DFT results

When Ta at the Σ5 (210)[001] symmetric tilt grain boundary in fcc Rh (substituting for Rh, 3.1 solute atoms per nm²) is calculated with r2SCAN meta-GGA, the shortest tantalum-rhodium distance is 2.59 angstrom, the Bader charge q_B of the Ta impurity is 1.60 e and the expansion normal to the boundary relative to the clean boundary is 0.06 angstrom.